Computed values

Within PBEsol, TiSiC2(010) [Pmc2_1] (11.9 Å thick film) is found to have a surface energy of 2.15 J/m2.
Within r²SCAN+D3(BJ), the point defect As_O (5-fold site) in barium orthovanadate [R-3m] (substituted fraction x = 1/16) is found to have a total magnetic moment per cell of 1 μ_B and a maximum local spin moment of 0.370 μ_B.